Computed values

According to r2SCAN + harmonic transition-state theory, a near-interface Si dangling bond backed by three Si, HfO2 on Si(001) (0.7 Å into the Si from interface 2, the lower (001) face of Si against HfO2, total charge 0, reaction: Si-H + H′2 → Si-H′ + HH′) (remark: one path at one site in one model; only H's modes are counted; no tunnelling; the same calculation in HSE06 missed its lab check) has a kinetic isotope effect on the forward rate, hydrogen over deuterium (at 125 °C) of 2.1, a kinetic isotope effect on the forward rate, hydrogen over deuterium (at 400 °C) of 1.9, a kinetic isotope effect on the reverse rate, hydrogen over deuterium (at 125 °C) of 2.7 and a kinetic isotope effect on the reverse rate, hydrogen over deuterium (at 400 °C) of 2.0.
At the r2SCAN+rVV10 + harmonic transition-state theory level, an intact Al–Sn bond near the interface of amorphous Al2O3 on a SnO(001) substrate (0.7 Å into the SnO from interface 1, total charge 0, reaction: Al-Sn + NH3 → Al-NH2 + H-Sn) (remark: one path at one site in one model; may include a change elsewhere in the stack; only H's modes are counted; no tunnelling; not checked against measurements) shows a kinetic isotope effect on the forward rate, hydrogen over deuterium (at 125 °C) of 4.9, a kinetic isotope effect on the forward rate, hydrogen over deuterium (at 400 °C) of 2.6, a kinetic isotope effect on the reverse rate, hydrogen over deuterium (at 125 °C) of 1.7 and a kinetic isotope effect on the reverse rate, hydrogen over deuterium (at 400 °C) of 1.5.